Calculated properties

Crystal; Symmetry; Functional; Result
Ba2RhPtIn6; Immm; r2SCAN; "barium 5p occupation number per atom 5.9; normalized first moment of the occupied Ba 5p projected density of states about E_F -14.49 eV; rhodium 4d occupation number per atom 8.5; normalized first moment of the occupied Rh 4d projected density of states about E_F -3.00 eV; platinum 5d occupation number per atom 9.0; normalized first moment of the occupied Pt 5d projected density of states about E_F -4.18 eV"
PaTlLiCl6; P-31c; r2SCAN+rVV10; on-site magnetic moment m_Pa 0.93 μ_B